First-principles data

## freestanding (201)-oriented antipolar Pbca Hf₀.₅Zr₀.₅O₂ thin film with a thickness of 3 cation layers, indexed with a = 10.0 Å, b = 5.2 Å, c = 5.1 Å, alternating Hf/Zr layers, no adsorbates
r²SCAN+rVV10 results
remark: not checked against measurements; the film left that phase as it relaxed, and what it became depends on the search
mean bond length in cation layer 1 (counted from the face with the higher vacuum level): 2.070 Å
mean bond length in cation layer 2 (counted from the face with the higher vacuum level): 2.136 Å
mean bond length in cation layer 3 (counted from the face with the higher vacuum level): 2.069 Å

## freestanding (001)-oriented tetragonal ZrO₂ (P42/nmc) thin film with a thickness of 6 cation layers, orientation given in the axes of a 3.6 × 3.6 × 5.2 Å cell, both faces clean
r²SCAN+rVV10 results
remark: not checked against measurements
mean bond length in cation layer 1 (counted from the surface, mean of both faces): 2.054 Å
mean bond length in cation layer 2 (counted from the surface, mean of both faces): 2.117 Å
mean bond length in cation layer 3 (counted from the surface, mean of both faces): 2.137 Å